DFT results

| compound | space group | method | 450 nm reflectance [%] | 550 nm reflectance [%] | 633 nm reflectance [%] | 650 nm reflectance [%] |
|---|---|---|---|---|---|---|
| La2Rh4InSn3 | P-4m2, #115 | DFT-r2SCAN | 49 | 50 | 49 | 48 |
| Sc2Pd4Al3 | Cmce, #64 | DFT-r2SCAN | 43 | 51 | 56 | 57 |
| Mg4AgAu2 | R-3m | DFT-r2SCAN | 65 | 65 | 77 | 79 |
| YTaSn | P4/nmm, #129 | DFT-r2SCAN | 51 | 48 | 49 | 50 |
| Mn3FeN | Pm-3m, #221 | DFT-r2SCAN | 49 | 48 | 49 | 48 |
| Sc5Cu2Al4 | Pbam | DFT-r2SCAN | 52 | 56 | 56 | 56 |
| YHf2Pt2 | I4/mmm, #139 | DFT-r2SCAN | 37 | 46 | 48 | 50 |
| Y4GaCSb | Cmcm | DFT-r2SCAN | 39 | 40 | 44 | 44 |
| MoNiP | Pnma, #62 | DFT-r2SCAN | 50 | 49 | 51 | 52 |
| BaPd2SnP | P4/nmm, #129 | DFT-r2SCAN | 20 | 58 | 62 | 62 |
| Ni6ZnP | R-3m | DFT-r2SCAN | 52 | 54 | 54 | 54 |
| Nb12WAl3 | Pmmm, #47 | DFT-r2SCAN | 58 | 62 | 63 | 64 |